## trigonal Cs₃NaMo₂O₈ [P-3m1]
r2SCAN meta-GGA results
hole mass (in the ab plane): 20 m_e
hole mass (along c): 4.7 m_e

## Zr2ON2 [P1]
r2SCAN meta-GGA results
electron density of states mass: 0.72 m_e
effective density of conduction states at 300 K: 1.5e+19 per cm³
distance to the next conduction band: 0.54 eV
hole mass: 1.6 m_e
hole density of states mass: 2.5 m_e
effective density of valence states at 300 K: 1e+20 per cm³

## triclinic C₁₁H₁₆N₂O₃ [P-1]
r²SCAN+SOC results
valence spin splitting: 0.00 meV
valence spin splitting coefficient α: 0.00 eV Å
conduction spin splitting: 0.00 meV
conduction spin splitting coefficient α: 0.00 eV Å

## triclinic Mn₅Sn(PO₄)₆ [P1]
r²SCAN+U results
elastic constant (C24): -2.2 GPa
elastic constant (C25): 1.9 GPa
elastic constant (C26): -0.3 GPa
elastic constant (C34): 16.4 GPa
elastic constant (C35): 0.4 GPa
elastic constant (C36): -2.2 GPa

## Ce3PuO8 [R-3m]
r²SCAN+U results
energy above hull: 0.0 meV/atom
density: 8.21 g/cm³

## Ca4PAt5 [C2/m]
r²SCAN+rVV10 results
electrons per atom (filled shells, P 3p): 5.0
band centre from the valence band top (filled shells, P 3p): -0.54 eV
electrons per atom (filled shells, At 6p): 5.7
band centre from the valence band top (filled shells, At 6p): -2.03 eV

## monoclinic C₁₆H₁₆ClMnN₂O₃ [P2₁]
r²SCAN+rVV10 results
energy above hull: 183 meV/atom
cohesive energy: 4.98 eV/atom
density: 1.65 g/cm³

## triclinic CsRb₆KO [P1]
r2SCAN meta-GGA results
volume: 72.8 Å³ per atom

## NaTl(SeO4)2 [C2/m]
r2SCAN meta-GGA results
theoretical band gap: 2.18 eV

## ZnC2H6 [P21/c]
r²SCAN+rVV10 shifted to the HSE06 gap results
refractive index at 589 nm (at 22° from a): 1.68
refractive index at 589 nm (along b): 1.76
refractive index at 589 nm (at 11° from c): 1.77

## orthorhombic Ta₂Ru₅Ge [Pbam]
r2SCAN meta-GGA results
reflectance (450 nm): 57 %
reflectance (550 nm): 52 %
reflectance (633 nm): 50 %
reflectance (650 nm): 50 %

## orthorhombic SrIr₃Si₂ [Imma]
r2SCAN meta-GGA results
electrons per atom (filled shells, Ir 5d): 8.2
band centre from the Fermi level (filled shells, Ir 5d): -2.93 eV
electrons per atom (filled shells, Si 3p): 2.8
band centre from the Fermi level (filled shells, Si 3p): -4.49 eV

## triclinic Ag₂PdAuCl₆ [P1]
r²SCAN+rVV10 shifted to the HSE06 gap results
refractive index at 589 nm (at 47° from b): 2.30
refractive index at 589 nm (at 15° from a): 2.64
refractive index at 589 nm (at 39° from c): 3.74

## IrPtSb4 [P21/c]
r2SCAN meta-GGA results
volume: 22.6 Å³ per atom

## trigonal AgCuSnF₆ [P-31c]
r2SCAN meta-GGA results
theoretical band gap with spin-orbit coupling: 0.00 eV

## rhombohedral NiRh₂Sn₄ [R-3m]
r2SCAN meta-GGA results
unscreened plasma energy of free electrons: 5.37 eV
least unscreened plasma energy over polarisations: 3.40 eV
lowest plasmon: 15.00 eV
sunlight absorbed by an opaque piece: 40 %
daylight through a 10 nm film: 27 %
width of hyperbolic range: 0.00 eV

## tetragonal TaRh₅Zn₄ [P4/mmm]
r2SCAN meta-GGA results
plasma frequency: 4.09 eV
rms Fermi velocity: 4.87 ×10⁵ m/s
resistivity times mean free path: 15.0 ×10⁻¹⁶ Ω m²
lowest plasma frequency: 3.37 eV
highest plasma frequency: 4.41 eV
resistivity times mean free path along best axis: 12.7 ×10⁻¹⁶ Ω m²

## rhombohedral Sc₂Cu₃Ga [R-3m]
r2SCAN meta-GGA results
states at the Fermi level per eV per atom of its element (Sc 3d): 0.94
states at the Fermi level per eV per atom of its element (Cu 3d): 0.12
states at the Fermi level per eV per atom of its element (Ga 4s): 0.030
states at the Fermi level per eV per atom of its element (Ga 4p): 0.33

## cubic K₂LiZnF₆ [Fm-3m]
r2SCAN meta-GGA results
absorption of a small sphere in water (400 to 700 nm): 8.2 μm²/μm³
absorption of a small sphere in water (700 to 1350 nm): 16 μm²/μm³

## orthorhombic LaAuZn₂ [Amm2]
r2SCAN meta-GGA results
plasma frequency: 3.60 eV
rms Fermi velocity: 4.43 ×10⁵ m/s
resistivity times mean free path: 18.2 ×10⁻¹⁶ Ω m²
lowest plasma frequency: 3.28 eV
highest plasma frequency: 3.79 eV
resistivity times mean free path along best axis: 16.7 ×10⁻¹⁶ Ω m²

## monoclinic Sr₆ZnNb₂O₁₂ [C2/m]
HSE06 hybrid DFT results
theoretical band gap with spin-orbit coupling: 3.67 eV

## orthorhombic NaCuPtO₄ [Imma]
r2SCAN meta-GGA results
energy of formation: -0.94 eV per atom

## monoclinic C₁₄H₁₀CoN₆O₄ [Cc]
r²SCAN+rVV10 results
electrons per atom (filled shells, N 2p): 3.2
band centre from the valence band top (filled shells, N 2p): -5.93 eV
electrons per atom (filled shells, H 1s): 0.6
band centre from the valence band top (filled shells, H 1s): -6.76 eV

## monoclinic C₆H₁₈Cl₂N₆Pt [P2₁/c]
r²SCAN+rVV10 shifted to the HSE06 gap results
refractive index at 589 nm (at 17° from a): 1.72
refractive index at 589 nm (along b): 1.74
refractive index at 589 nm (at 33° from c): 1.81